La2BiSb in R-3m, #166 by r2SCAN+rVV10 => centroid of the occupied Bi 6p PDOS (EF = 0) -1.57 eV, 5s-projected electron count per Sb site in the occupied bands 1.5, centroid of the occupied Sb 5s PDOS (EF = 0) -8.55 eV, 5p-projected electron count per Sb site in the occupied bands 3.8, centroid of the occupied Sb 5p PDOS (EF = 0) -1.75 eV
V12RhPt3 in Pmmm by r2SCAN => average Bader volume per V atom 10.9 Å^3, average Bader volume per Rh atom 20.6 Å^3, average Bader volume per Pt atom 22.5 Å^3